MoSi2O6 [C2/c, No. 15] | r2SCAN+U | V/N: 12.3 Å³ per atom
TiCrC2 [P6_3/mmc, No. 194] | r2SCAN+rVV10 | V/N: 9.0 Å³ per atom